First-principles data

* silicon carbodiimide nitride (Si₂CN₄) (Aea2, orthorhombic), bromine atom occupying a nitrogen lattice site, site 8b, first coordination shell 1 × C, average site–C distance 1.21 Å: r2SCAN with HSE06 band edges ZPL position for electron capture by a center of charge +2 5.17 eV, relaxation energy E_rel (electron capture, initial charge +2) 3.16 eV, mean energy of the phonons coupled to electron capture by a center of charge +2 59 meV, classical barrier for nonradiative electron capture in the +2 charge state 0.32 eV, photoluminescence linewidth at 300 K for recombination of a conduction-band electron with the defect in charge state +2 1.13 eV
* GeSi₃ (P4̄m2, tetragonal), cerium atom occupying a silicon lattice site, chemically ordered alloy, 2g lattice site, coordination shell of 2 Si and 2 Ge with mean radius 2.38 Å: HSE06 (remark: a charge may not be stable; this method missed its lab check on levels) ZPL position for electron capture by a center of charge +1 0.48 eV
* wurtzite beryllium monoxide (P6₃mc, hexagonal), bismuth atom occupying a beryllium lattice site: r2SCAN with HSE06 band edges ZPL energy for hole capture by the 0 charge state 6.40 eV, d_FC (hole capture, initial charge state 0) 1.33 eV, mean phonon energy of the q → q + 1 hole-capture transition with q = 0 90 meV, lower bound on the Huang–Rhys factor S for hole capture in charge state 0 14.9, classical barrier for nonradiative hole capture in charge state 0 4.80 eV, emission FWHM at 300 K for hole capture in charge state 0 0.84 eV
* hafnium(IV) oxide (HfO₂) (Pca2₁, orthorhombic), cobalt atom occupying a hafnium lattice site: HSE06 (remark: this method missed its lab check on levels) ZPL position for electron capture by a center of charge -1 4.06 eV, relaxation energy E_rel (electron capture, initial charge -1) 1.23 eV, mean energy of the phonons coupled to electron capture by a center of charge -1 71 meV, Huang–Rhys factor (lower bound) for electron capture in the -1 charge state 17.4, classical barrier for nonradiative electron capture in the -1 charge state 1.62 eV, photoluminescence peak energy for radiative recombination of a conduction-band electron with the defect in charge state -1 2.83 eV
* MgZn₃Se₄ (P4̄3m, cubic), silicon atom occupying a selenium lattice site, atomically ordered alloy: HSE06 ZPL energy for hole capture by the -1 charge state 1.48 eV, d_FC (hole capture, initial charge state -1) 0.57 eV, mean phonon energy of the q → q + 1 hole-capture transition with q = -1 23 meV, classical barrier for nonradiative hole capture in charge state -1 0.36 eV, luminescence band maximum for radiative capture of a hole by the defect with charge -1 0.91 eV, emission FWHM at 300 K for hole capture in charge state -1 0.42 eV
* cubic lanthanum sesquioxide, interstitial titanium: HSE06 (remark: a lower state may be missing; this method missed its lab check on levels) ZPL energy for hole capture by the +3 charge state 3.06 eV, d_FC (hole capture, initial charge state +3) 1.27 eV, mean phonon energy of the q → q + 1 hole-capture transition with q = +3 66 meV, lower bound on the Huang–Rhys factor S for hole capture in charge state +3 19.3, classical barrier for nonradiative hole capture in charge state +3 0.64 eV, luminescence band maximum for radiative capture of a hole by the defect with charge +3 1.80 eV
* Al₇BN₈ (Cm, monoclinic), chromium atom occupying a boron lattice site, atomically ordered alloy: DD-RSH-CAM (remark: this method missed its lab check on levels) ZPL energy for hole capture by the -1 charge state 3.35 eV, d_FC (hole capture, initial charge state -1) 0.98 eV, mean phonon energy of the q → q + 1 hole-capture transition with q = -1 78 meV, lower bound on the Huang–Rhys factor S for hole capture in charge state -1 12.7, classical barrier for nonradiative hole capture in charge state -1 1.42 eV, luminescence band maximum for radiative capture of a hole by the defect with charge -1 2.36 eV
* zinc-blende CdTe (F-43m), Hf on Cd's site: HSE06 ZPL energy for hole capture by the +1 charge state 1.18 eV, d_FC (hole capture, initial charge state +1) 0.28 eV, mean phonon energy of the q → q + 1 hole-capture transition with q = +1 17 meV, lower bound on the Huang–Rhys factor S for hole capture in charge state +1 16.1, classical barrier for nonradiative hole capture in charge state +1 0.74 eV, luminescence band maximum for radiative capture of a hole by the defect with charge +1 0.90 eV